First-principles data

compound, space group, case, functional, E_form [eV]
Ba3Sr intermetallic, P63/mmc, "N(i)⁰ center, Sr-rich limit, 24-atom supercell", PET-OMat-S (machine-learned potential), -0.98